DFT results

[PBE+D3(BJ)] aluminum chloride (space group C2/m), -1.2% equibiaxial strain in (001): first-shell Cl bond distance (max.) = 2.324 Å, out-of-plane strain normal to (001) = 0.316 %